Crystal  Symmetry  Case  Functional  Result
Cu5AgCo  R3m  -  r2SCAN  D(E) averaged from about 0.2 eV below to about 0.2 eV above EF 0.388 states/eV per atom; spin polarization around the Fermi energy -27.18 %; maximum spin magnetic moment on a single atom 1.979 Bohr magnetons
Zr3O  -  (10-10)-oriented film, roughly 8 angstroms thick  LDA  D(E) averaged from about 0.2 eV below to about 0.2 eV above EF 0.808 states/eV per atom
Ga2AgAu2Sc  P-3m1  -  LDA  D(E) averaged from about 0.2 eV below to about 0.2 eV above EF 0.488 states/eV per atom
Au3Ca2Sr(110) slab  P4/mmm  thickness t = 12.9 Å  r2SCAN  D(E) averaged from about 0.2 eV below to about 0.2 eV above EF 0.696 states/eV per atom